Calculated properties

[HISS] Cu substituting for Ga near the a-Al2O3/a-InGa3Zn2O8 interface, 0.4 Å into the amorphous InGa3Zn2O8 from interface 1, at a site bonded to 4 O (remark: one site in one model; includes a wider rearrangement of the stack): U_eff = E(q+1) + E(q−1) − 2E(q) at q = 0 = -0.24 eV
[HSE06 hybrid DFT] alpha-quartz silica (P3221, trigonal), point defect Ir_{Si}, charge -2, spin 1/2, about C1 symmetry, nucleus: O with 1 Si at 1.58 Å and 1 Ir at 2.03 Å, 2.03 Å from the atom with the most spin: ¹⁷O A_iso = -1.29 MHz, ¹⁷O anisotropic hfi parameter (A∥ − a)/2 = -3.73 MHz, spin density integrated over the atom's Voronoi cell = 0.025 electrons, atomic p spin population ρ_p (PAW sphere) = 0.013 electrons
[DFT-LDA] Ca-substituted perovskite SrTiO3 (4 Ca on Sr sites per 8 formula units), one quasi-random cell, (111) film clamped to the lattice of SrRuO3, space group P1, pseudocubic axes a ≤ b ≤ c (remark: not checked against measurements; the perovskite cell's tilts and polarity may come from its cation order): largest deviation of α, β or γ from 90° = 1.0 deg
[ωB97M-V/SMD//B3LYP-D4] HF-mediated Ti–O bond scission in the TiO2 model cluster Ti(OH)3-OTi(OH)3 in water, 4 further explicit waters, etchant at 1 mol/L, a path on which the metal first binds the new group (remark: this method missed its lab check; the metal has fewer neighbors than in many solids, so may react far more easily than its film; the metal may hold too few waters; ωB97M-V's barriers on metals are below measured ones; forms with a further bridge, which can be much lower, were left out): Gibbs energy of activation at 25 °C taken as the largest increase from the reactants or any preceding minimum = 41.9 kJ mol⁻¹, log10 of the pseudo-first-order Eyring rate constant per bond in s⁻¹ at 25 °C and 1 mol/L etchant = 5.4
[LAK on r2SCAN geometries] amorphous multicomponent oxide with In, Ga and Zn cations in a mole ratio of 2:3:1, O atom (bonded to 1 In, 1 Ga and 1 Zn; 2.99 Å from the defect) at an O vacancy (charge 0; the missing O was bonded to 1 In, 1 Ga and 1 Zn; nearest metals In at 1.8 Å, Ga at 2.0 Å, Zn at 2.2 Å, In at 3.3 Å and In at 3.5 Å) (remark: such values missed their lab check; a learned potential made the glass; includes a lasting rearrangement of the glass): ¹⁷O NMR quadrupolar coupling parameter C_Q = 3.92 MHz
[r2SCAN-D4/SMD//B3LYP-D4 with no outer waters] aqueous conversion of [Hf(H3SiO4)2(OH)4]²⁻ (octahedral, singlet, ligand bound by 2 O, protonated at O ×6) to [Hf(H2SiO4)(H3SiO4)(OH)3]²⁻ (octahedral, singlet, ligand bound by 3 O, protonated at O ×5), balanced by liquid water; ligand, in any protonation state: silicate (remark: not checked against measurements): ΔG⦵ at 25 °C = 20.0 kJ mol⁻¹
[RPBE//r2SCAN+rVV10] H/InN(000-1), reaction H* + H* → H2(g) (recombinative desorption) at two neighbouring top atoms (N-H and N-H), H on three top atoms in four, 1.30 nm² cell (remark: not checked against measurements; its electronic state is in doubt): reaction energy to the adsorbed products, before desorption = 4.52 eV, product desorption energy = -0.03 eV
[PBEsol on r2SCAN geometries] Bi substituted at the Ta position in non-crystalline Ta4N, mean over sites (remark: not checked against measurements; a learned potential made the glass; other atoms move most in some hops; only 2 sites gave a value; sites were chosen for an easy hop of the host's atom): barrier to jump into a neighbouring Ta vacancy = 1.05 eV
[HSE06 at r2SCAN's lattice] hexagonal lanthanum oxide, N_{O}–Si_{La}, charge +2, at a 4-fold site of O, C1 symmetry, local vibrational mode: the highest of 5, shared by the defect's N and Si (remark: its lab check passed, but had no case like this): harmonic wavenumber = 862 cm-1
[HSE06 on r2SCAN geometries] amorphous gallium zinc oxide with an atomic Ga:Zn ratio of 5:1, O atom (bonded to 3 Ga; 2.73 Å from the defect) at an O vacancy holding one H (charge +1; as H on metal; the missing O was bonded to 3 Ga; nearest metals Ga at 1.8 Å, Ga at 1.8 Å, Ga at 2.0 Å, Zn at 2.9 Å and Ga at 3.0 Å) (remark: such values missed their lab check; a learned potential made the glass): ¹⁷O NMR quadrupolar coupling parameter C_Q = 4.46 MHz
[r2SCAN on r2SCAN+rVV10 geometries] bare Rh(111) slab, intact adsorbed InCl3, coverage 1.01 per nm² (remark: at best metastable, as a reacted form is lower): work function after adsorption = 5.24 eV
[HSE06 hybrid DFT] h-BN (P63/mmc), C on N's site next to Si on B's site, at the measured lattice, charge +1, spin 1/2, about Cs symmetry, nucleus: B with 3 N at 1.44 to 1.46 Å, 2.79 Å from the atom with the most spin (remark: in a test radical the isotropic part was over 25% off the all-electron value): ¹¹B Fermi contact term A_iso = -1.65 MHz, axial part b of the boron-11 hyperfine tensor (where A∥ = a + 2b) = 0.58 MHz
[rev-vdW-DF2//r2SCAN+rVV10] Hf(NMe2)4 adsorbed on GaAs(100)-(2×2), ending in As dimers with one H each, coverage 0.78 per nm², intact (remark: not checked against measurements): binding energy to the surface (negative if bound) = -0.73 eV
[DD-PBE0 on HSE06 geometries] monoclinic HfO2 (P21/c), Sc on Hf's site next to interstitial H, charge -1, spin 1/2, about C1 symmetry, nucleus: Hf with 7 O at 2.09 to 2.24 Å and 1 H at 2.35 Å, with the most spin (remark: this charge is never the stable one): spin density integrated over the atom's Voronoi cell = 0.188 electrons
[PBEsol (partly with r2SCAN force constants) + T-matrix] diamond-cubic Ge (Fd-3m), Zr on Ge's site, neutral, Zr relaxed off the site (remark: not checked against measurements; from a small supercell, whose images affect the defect strongly; the host's gap nearly or wholly closes in this functional): lowest resonant phonon-scattering frequency, sharp or broad, from the scattering phase shifts = 1.6 THz
[RPBE on r2SCAN geometries] TiSi2 (Cmcm), In on Ti's site (remark: not checked against measurements): In impurity formation energy, referenced to bulk In and bulk Ti = 5.53 eV
[HSE06 hybrid DFT] c-silicon, Pt_{Si}–Sb_{Si}, charge 0, spin 1/2, about Cs symmetry, nucleus: Sb with 3 Si at 2.52 to 2.53 Å and 1 Pt at 2.55 Å, part of the defect, 2.55 Å from the atom with the most spin (remark: the isotropic part lacks core polarization): antimony-121 hyperfine interaction tensor eigenvalue of least magnitude = -82.0 MHz, principal component of the ¹²¹Sb hyperfine A tensor with the middle absolute value = -85.9 MHz, largest-magnitude principal component of A(¹²¹Sb) = -90.6 MHz
[RPBE//rev-vdW-DF2] Al/Cu-terminated θ-CuAl2(101) slab with adsorbed CH, 1.41 nm² cell (remark: not checked against measurements; the surface itself rearranges; may be far too high, as forms that rebuild the surface were set aside): E_f per adsorbate at 8.5 nm⁻² (average, referenced to CH4(g) and H2(g)) = 2.02 eV, E_f per adsorbate at 9.2 nm⁻² (average, referenced to CH4(g) and H2(g)) = 2.01 eV
[ωB97M-V/SMD//B3LYP-D4] the aqueous cleavage of the Si-O bond of Si(OH)3-OSO2OH (a cluster model of SiO2 in sulfuric acid) by H2PO4⁻, 3 further explicit waters, etchant at 1 mol/L, associative path (remark: this method missed its lab check): Gibbs free energy of the reactant complex relative to the separated reactants at 25 °C = -63.5 kJ mol⁻¹, free energy of the Si–O bond-forming transition state TS1 relative to the isolated reactants at 25 °C = -38.2 kJ mol⁻¹, free energy of the adduct intermediate relative to the isolated reactants at 25 °C = -53.0 kJ mol⁻¹, G(TS2) − G(separated reactants) for the Si–O bond-breaking step at 25 °C = -36.3 kJ mol⁻¹, Gibbs energy ΔG of the post-reactive complex relative to the reactants at infinite separation (25 °C) = -87.5 kJ mol⁻¹
[r2SCAN-D4//ωB97X-D3(BJ)] SiCl3CH3 + HCl → SiCl4 + CH4 (gas-phase protonolysis) (remark: the same calculation in ωB97M-V missed its lab check on activation energies): 298 K activation enthalpy for the singlet channel measured from the separated-reactant asymptote = 193.2 kJ mol⁻¹
[optB88-vdW//rev-vdW-DF2] AlH* → Al* + H* step on the (110) surface of RuAl with mixed Al/Ru termination (remark: this method puts whole depositions too far uphill): ΔE of reaction with adsorbates at infinite separation = -0.23 eV
[harmonic transition-state theory on optB88-vdW//rev-vdW-DF2] Ru(10-15) surface reaction Ru(cymene)(chd)* → Ru(cyclo[C(CH(CH2)(CH3))CHCHC(CH3)CHCH])(chd)* + H* in the presence of 5.9 CO per nm², 1.69 nm² cell, chd: 1,3-cyclohexadiene, cymene: p-cymene (remark: the same calculation in rev-vdW-DF2 missed its lab check on clean surfaces' barriers; an adsorbate's ring lies on the surface, and has nearly left its metal; may be too fast, as any rise to the separated fragments isn't counted): log10(k_1/s⁻¹), forward step, T = 200 °C = 3.1, log10(k_1/s⁻¹), forward step, T = 300 °C = 4.8, log10(k_1/s⁻¹), forward step, T = 400 °C = 6.0
[RPBE at r2SCAN's lattice] 4H-silicon carbide, Mg_{Si}–P_{C}, 4H polytype, charge -1, C3v symmetry, local vibrational mode: the highest of 5, mostly of atoms other than the defect's Mg, 2-fold degenerate (remark: may lie within the host's longitudinal optical band): harmonic wavenumber = 967 cm-1
[LAK on r2SCAN geometries] amorphous Ga-Zn oxide (Ga:Zn = 1:2), Ga atom (bonded to 4 O; 3.40 Å from the defect) at an O vacancy holding one H (charge -1; as H on metal; the missing O was bonded to 2 Ga and 1 Zn; nearest metals Zn at 1.8 Å, Ga at 1.9 Å, Ga at 2.1 Å, Zn at 2.7 Å and Ga at 3.4 Å) (remark: such values missed their lab check; a learned potential made the glass; metals trap two of the electrons, and in HSE06 such forms are almost never as stable as charge +1): ⁷¹Ga quadrupole coupling constant (C_Q) = -11.8 MHz
[r2SCAN+rVV10] bare GaN(10-10), band of the antisymmetric Ga-N stretch of N bonded to three Ga and Mo (the highest in wavenumber of 3 such; one mode per cell) at the reacting site after the step MoO2Cl2 → MoO2Cl* + Cl*, 1.0 nm² cell (remark: not checked against measurements; the product may have lower forms): infrared intensity per cell for polarization perpendicular to the surface = 0.4 km/mol
[HSE06-D3(BJ) on r2SCAN+rVV10 geometries] MoSSe homobilayer with atomic sequence S-Mo-Se-Se-Mo-S from the bottom, stacked midway between AbA BcB and AbA CaC, under a vertical pressure of 8 GPa, sites lettered from the bottom, anions in capitals (remark: not checked against measurements; sensitive to the layer spacing, which this method didn't relax): generalised stacking-fault enthalpy measured from the AbA BcB registry = 78.38 meV per unit cell
[LAK on r2SCAN geometries] amorphous multicomponent oxide with In, Ga and Zn cations in a mole ratio of 2:1:2, O atom (neighbours Zn at 1.95 Å (which has 4 O), Ga at 2.07 Å (5 O), In at 2.21 Å (6 O), In at 2.29 Å (6 O); 3.53 Å from the defect) at an O vacancy holding one H (charge +1; as H on metal; the missing O was bonded to 2 Ga and 1 Zn; nearest metals Ga at 1.7 Å, Zn at 2.1 Å, Ga at 2.8 Å, Zn at 2.9 Å and In at 3.4 Å) (remark: such values missed their lab check; a learned potential made the glass; includes a lasting rearrangement of the glass): ¹⁷O NMR quadrupolar coupling parameter C_Q = -2.02 MHz, quadrupolar asymmetry = 0.52
[r2SCAN meta-GGA] amorphous Ga2O3, H atom (neighbours Ga at 1.59 Å (which has 3 O); nearest O at 2.56 and 2.58 Å) at an O vacancy holding two H (charge 0; as two H on metals; the missing O was bonded to 3 Ga; nearest metals Ga at 1.9 Å, Ga at 2.2 Å, Ga at 2.6 Å, Ga at 2.7 Å and Ga at 2.9 Å) (remark: such values missed their lab check, which had only other elements; a learned potential made the glass): nuclear quadrupole coupling constant C_Q of ²H = 0.069 MHz, quadrupolar asymmetry = 0.05
[LC-ωPBE-D3(BJ)/SMD//B3LYP-D4] wet-etch step in which aqueous HF2⁻ breaks the Si-O bond of the SiO2 cluster model Si(OSiH3)F2-OSiH3, 2 further explicit waters, etchant at 1 mol/L, associative path (remark: this method missed its lab check): Gibbs energy of activation at 25 °C taken as the largest increase from the reactants or any preceding minimum = 36.8 kJ mol⁻¹, log10 of the pseudo-first-order Eyring rate constant per bond in s⁻¹ at 25 °C and 1 mol/L etchant = 6.3
[r2SCAN meta-GGA] tantalum hemicarbide (P-3m1, trigonal), interstitial O (O_{i}) diffusion, at the highest saddle for diffusion in three dimensions, O next to 6 Ta, host C displaced off the lattice sites: Bader charge on O = -1.41 e, O Bader volume = 9.4 Å3
[HSE06-D3//r2SCAN+rVV10] WF6 on β-Si3N4(0001) (6.0 Cl/nm², 6.0 NH/nm²), coverage 0.67 per nm², reacted: split into WF5Cl (with Cl from the surface, unbound) and F (on Si), 1 W-F bond opened (remark: not checked against measurements; other products may be lower): reactive adsorption energy E_ads vs. gas-phase adsorbate (more negative = stronger binding) = -0.66 eV
[r2SCAN meta-GGA] α-Al2O3 (R-3c), La on Al's site next to Y on Al's site, charge 0 (remark: such values missed their lab check): O 1s binding energy shift relative to defect-free bulk in the initial-state approximation (single atom 4.1 Å from the defect centre) = -0.43 eV